First-principles data

Compound & Space group & Case & Theory & Remark & Result \\
\hline
Cu$_{6}$MnWSe$_{8}$ & P$\bar{4}$m2 & - & r2SCAN+rVV10 & - & largest spin moment on one atom 3.585 μB \\
Ga3Al4P7 & R3 & neutral P-on-Al antisite (site 2 of 2), 28-atom cell, from the pure elements & LDA & doubtful: it includes the strain energy of another functional's geometry & defect formation energy 3.05 eV \\
ordered In$_{0.375}$Al$_{0.625}$P & R3m & neutral phosphorus vacancy defect (site 6 of 8), 48-atom supercell & r2SCAN+D3(BJ) & - & net spin moment of the cell 1 μB; largest spin moment on one atom 0.127 μB \\
FeCo$_{2}$Ni & P3m1 & chromium substituting for iron (next to 9 Fe and 3 Ni), with 11.1% chromium & r²SCAN & doubtful & density of states within about 0.4 eV of the Fermi level 0.792 states/eV per atom; spin polarisation near the Fermi level -61.40 %; net spin moment of the cell 56.63 μB; largest spin moment on one atom 2.884 μB \\